DFT results

crystal & space group & method & remark & heat of formation [eV atom⁻¹] \\
\hline
Li$_3$TaS$_4$ & No. 215 & DFT (PBEsol) & - & -1.15 \\
Ca$_3$Zn$_3$S$_5$Se & No. 156 & DFT-LDA & doubtful: it includes the strain energy of another functional's geometry & -1.30 \\
Y$_2$Sc$_3$N$_5$ & No. 12 & r2SCAN+rVV10 & doubtful: it includes the strain energy of another functional's geometry & -2.16 \\
LuRuIrGa$_2$ & No. 119 & r2SCAN+SOC & - & -0.58 \\